DFT results

Calculations on a slab model of the (001) surface of scandium antimonide (about 12 Å thick) with PW91 yield a density of states within about 0.2 eV of the Fermi level of 0.170 states/eV per atom.
With DFT-PBE, we obtain for Bi3LuO9Y2 in P31m a calculated band gap of 2.25 eV.